DFT results

## MnW3 (Fm-3m, cubic)
r2SCAN+rVV10 results
volumetric mass density: 16.80 g/cm^3
signed distance to the hull of all other phases (positive above): 162 meV/atom
cohesion energy: 7.00 eV/atom
DOS(EF): 0.62 per eV per atom

## orthorhombic VPO4 (Cmcm, orthorhombic)
r2SCAN results
volumetric mass density: 3.77 g/cm^3
signed distance to the hull of all other phases (positive above): -38 meV/atom
cohesion energy: 5.79 eV/atom